DFT results

Calculations on a surface Ru atom (bonded to 9 Ru, and to Al of the adsorbate; level with the adsorbate-free surface's top heavy atom; one of 3 alike) beside reacted AlMe2Cl (split into CH3Al (on Ru), CH3 (on Ru) and Cl (on Ru)) on bare Ru(0001) slab (areal coverage of 0.99 per square nanometer) with r2SCAN ΔSCF on r2SCAN+rVV10 geometries (remark: its lab check passed, but had no case like this; other products may be lower) yield a core-level Ru 3d5/2 binding energy (from the Fermi level, calibrated to one measured line) of 279.60 eV, a core-level Ru 3d5/2 binding-energy shift (relative to the substrate's own line) of -0.40 eV, an initial-state part of the Ru 3d5/2 shift (relative to the substrate's own line) of -0.37 eV and a final-state (screening) part of the Ru 3d5/2 shift (relative to the substrate's own line) of -0.03 eV.